{"compound": "Al(C2H5)2Cp adsorbed on Al-terminated Al3Ta(110)", "method": "r2SCAN+rVV10//rev-vdW-DF2", "remark": "the same calculation in rev-vdW-DF2 missed its lab check; some starts fell apart, so it may be short-lived", "formation energy (against Al(C2H5)2Cp(g)) [eV]": -0.87, "formation energy (against Al(s), CH4(g) and H2(g)) [eV]": 8.80}
{"compound": "Ru(0001) with adsorbed CH3NC(CH3)NCH", "method": "RPBE//rev-vdW-DF2", "remark": "the same calculation in rev-vdW-DF2 missed its lab check", "formation energy (against CH4(g), NH3(g) and H2(g)) [eV]": 5.40}
{"compound": "RhCl adsorbed on Si-terminated MnP-type RhSi(011) (axes b < a < c)", "method": "r2SCAN+rVV10//rev-vdW-DF2", "remark": "the same calculation in rev-vdW-DF2 missed its lab check; some starts fell apart, so it may be short-lived", "formation energy (against Rh(s), HCl(g) and H2(g)) [eV]": -0.77}
{"compound": "adsorbate cyclo[CH(SiH2)CHCHCHCH] on a CoSi2(110) slab with Co and Si both in the terminating layer", "method": "optB88-vdW//rev-vdW-DF2", "remark": "the same calculation in rev-vdW-DF2 missed its lab check", "formation energy (against SiH4(g), CH4(g) and H2(g)) [eV]": 4.16}
{"compound": "C-precovered Mo(110) (5.3 C per nm²) with adsorbed MoCl", "system": "1.12 nm² cell", "method": "r2SCAN+rVV10//rev-vdW-DF2", "remark": "the same calculation in rev-vdW-DF2 missed its lab check on clean surfaces; the surface itself rearranges; the layer rearranges into a higher form than its reference, and a lower one may exist; the layer has a lower arrangement that the search missed", "formation energy (against Mo(s), HCl(g) and H2(g)) [eV]": -1.91, "change in adsorption energy from the clean surface (positive if weaker) [eV]": -1.10}
{"compound": "cyclo[CH(SiH)CHCHCHCH] adsorbed on Si-terminated ZrSi2(021) (axes c < a < b)", "method": "RPBE//rev-vdW-DF2", "remark": "the same calculation in rev-vdW-DF2 missed its lab check", "formation energy (against SiH4(g), CH4(g) and H2(g)) [eV]": 6.54}
{"compound": "a vacancy of Ru in amorphous Ru50Zr50", "system": "mean over sites", "method": "PBEsol on r2SCAN geometries", "remark": "not checked against measurements; a learned potential made the glass; sites were chosen for an easy hop of the host's atom", "formation energy (against bulk Ru) [eV]": 0.95}
{"compound": "near-interface Si vacancy in Si4O5N2/Si(001)", "system": "3.3 Å into the Si from interface 2, at a site bonded to 4 Si, Fermi level at the VBM of Si, against Si", "method": "HISS", "remark": "one site in one model; includes a wider rearrangement of the stack; not converged with the cell's size; not checked against measurements", "formation energy (charge +2) [eV]": 2.86}
{"compound": "nitrogen substituting for oxygen in amorphous InGaZnO4 generated with a cooling rate of 270 K/ps", "system": "at an O site originally bonded to Ga at 1.84 Å, Zn at 1.98 Å, Zn at 2.15 Å, In at 2.20 Å, Fermi level at the conduction band minimum, against ½N2 and ½O2", "method": "HSE06", "remark": "a learned potential made the glass; not checked against measurements, and a related check on crystals missed; a single hole may be bound too weakly; one site in one model", "formation energy (charge 0) [eV]": 4.73}
{"compound": "one Cl atom replacing one O atom in amorphous In-Ga-Zn oxide (In:Ga:Zn atomic ratio 1:3:2)", "system": "at an O site originally bonded to Ga at 1.82 Å, Ga at 1.88 Å, Zn at 1.94 Å, Fermi level at the conduction band minimum, against ½Cl2 and ½O2", "method": "DD-PBE0", "remark": "a learned potential made the glass; not checked against measurements; one site in one model", "formation energy (charge +1) [eV]": 2.78}
{"compound": "molecule of N2 occupying an interstice in an amorphous oxide of In and Zn in the atomic ratio 5:1", "system": "at a site beside a void where it rests at charge 0 as an N2 molecule, with N bonded to no metal, and N bonded to In at 2.56 Å, Fermi level at the conduction band minimum, against N2 gas", "method": "HSE06", "remark": "a learned potential made the glass; not checked against measurements; without dispersion; one site in one model", "formation energy (charge 0) [eV]": 1.31}
{"compound": "H_i near the a-Al2O3/a-InGaZn4O7 interface", "system": "3.9 Å into the amorphous InGaZn4O7 from interface 2, bonded to 1 O at charge +1, bonded to 1 In + 1 Zn at charge -1, Fermi level at the VBM of amorphous InGaZn4O7, against H2 molecules", "method": "r²SCAN", "remark": "one site in one model; includes a wider rearrangement of the stack; its depth differs with its charge; not checked against measurements", "formation energy (charge +1) [eV]": -1.52}
{"compound": "O vacancy near the interface of SiO2 on 4H-SiC, polar (0001)/(000-1) faces", "system": "4.0 Å into the amorphous SiO2 from interface 1, the Si face, (0001), of 4H-SiC against SiO2, at a site bonded to 2 Si, Fermi level at the VBM of 4H-SiC, against O2 molecules", "method": "HISS", "remark": "one site in one model; a nearby site is lower; a lower state of another sort isn't counted; not checked against measurements", "formation energy (charge +2) [eV]": 6.21}
{"compound": "oxygen vacancy (V_O) in amorphous indium gallium zinc oxide with In:Ga:Zn = 3:2:1", "system": "mean over 3 sites with 2 In + 1 Ga around the O site, Fermi level at the conduction band minimum, against ½O2", "method": "HSE06", "remark": "a learned potential made the glass; not checked against measurements; some of its traps are shallow in r2SCAN, and may ionise in a larger cell", "formation energy (charge 0) [eV]": 3.26}
{"compound": "Ru(C2H5)F4 on the Al-terminated (100) surface of RuAl", "method": "rev-vdW-DF2", "remark": "this method missed its lab check", "formation energy (against Ru(s), CH4(g), HF(g) and H2(g)) [eV]": -3.35}
{"compound": "molecule of O2 occupying an interstice in an amorphous oxide of In and Zn in the atomic ratio 2:1", "system": "at a site beside a void where it rests at charge 0 as a triplet O2 molecule, with O bonded to Zn at 2.33 Å, and O bonded to Zn at 2.35 Å, Fermi level at the conduction band minimum, against O2 gas", "method": "r²SCAN", "remark": "a learned potential made the glass; not checked against measurements, and a related check on crystals missed; without dispersion; one site in one model; includes a lasting rearrangement of the glass", "formation energy (charge -1) [eV]": 0.13, "formation energy (charge -2) [eV]": -0.30}